First-principles data

optB88-vdW predicts that AlIn4Sb5 [I-4] has a computed E_gap (HOMO-LUMO) of 0.000 eV. DFT (LDA) predicts that a (0 1 0) slab of lead dioxide [Pnnm] (12.5 Å thin film) has an E_surf of 1.12 J m-2.